* amorphous InGaZnO4 of low density (4.75 g/cm³), Zn atom (bonded to 4 O; 3.25 Å from the defect) at an O vacancy holding one H (charge +1; as H on metal; the missing O was bonded to 2 In and 1 Ga; nearest metals Ga at 1.8 Å, In at 2.3 Å, In at 2.7 Å, Zn at 3.2 Å and In at 3.5 Å): r2SCAN meta-GGA (remark: not checked against measurements; a learned potential made the glass; without the cell's charged background, about 0.2 eV higher per unit of positive charge; with the core hole its sign may differ) initial-state contribution to the Zn 1s binding energy shift from the average over Zn atoms in the defect-free film -0.47 eV, initial-state ΔBE(Zn 1s) vs. the same atom without the defect 0.09 eV